| crystal | symmetry | case | method | remark | result |
|---|---|---|---|---|---|
| Cd2Zn2Te3Se | C2 | (11-1) surface, ending in Te over CdZn, from the bulk band edges | r²SCAN+rVV10 | - | VBM depth below vacuum 5.5 eV |
| monoclinic gallium oxide | - | substitutional Ca impurity at the Ga site adjacent to a Ga vacancy | r²SCAN | Ca_Ga–v_Ga can rearrange into a lower defect | metastable (+/2+) charge transition level above the VBM -0.29 eV; metastable (2-/-) charge transition level above the VBM 1.58 eV |
| wurtzite aluminum nitride | - | substitutional O impurity at the N site adjacent to a substitutional Zn impurity at the Al site | HSE06 | - | magnetic moment (q = +1) 1 μ_B; magnetic moment (q = 0) 0 μ_B |
| garnet YAG | - | migration of the S_O–V_O pair, neutral | r²SCAN | At the highest saddle the closed shell isn't the lowest electronic state | migration barrier height along [1 -1 -1] 3.53 eV; highest solute-jump saddle-point energy E_sp 2.97 eV; migration barrier ΔE_m in all three dimensions (upper limit) 3.65 eV |